Task: estimate the HSE06 hybrid DFT result for SrMg3PbN4 (P-1, no. 2) (P1 site ordering, fraction of unlike pairs = 27%) (remark: doubtful: a label or description may not fit the structure that was computed).
Answer: energy relative to the Cm ordering with 46% unlike pairs -6.996 meV atom⁻¹

Q: What does r2SCAN meta-GGA give for Mg$_{2}$CuInSe$_{4}$ (P1, triclinic) (P1 configuration, 54% heteroatomic pairs)?
A: The energy relative to the Cm ordering with 46% unlike pairs is 17.18 meV atom⁻¹.

Task: estimate the r2SCAN meta-GGA result for PbCd2ZnSe4 (P1) (P1 order with 54% unlike pairs).
Answer: energy relative to the Cm ordering with 46% unlike pairs -12.07 meV atom⁻¹

Q: What does PET-OMAD-S (machine-learned potential) give for Pt$_{2}$S$_{2}$SeTe (P1, triclinic) (P1 configuration, 50% heteroatomic pairs) (remark: doubtful: it includes the strain energy of another functional's geometry)?
A: The energy relative to the Cm ordering with 46% unlike pairs is 4.477 meV atom⁻¹.

Task: estimate the DFT (PBEsol) result for Hg2Zn3Se2STe2 (P1) (P1 order with 54% unlike pairs).
Answer: energy relative to the Cm ordering with 46% unlike pairs 1.518 meV atom⁻¹